{"compound": "Aurivillius-phase SrBi2Ta2O9", "space_group": "Cmc21", "system": "interstitial F", "method": "HSE06", "remark": "the guest may have taken a host atom's site; this charge state isn't settled", "distance from the F atom to its nearest neighbour, Ta (charge +5) [Å]": 1.99, "distance from the F atom to its nearest neighbour, Ta (charge +4) [Å]": 1.98, "distance from the F atom to its nearest neighbour, Ta (charge +1) [Å]": 2.15}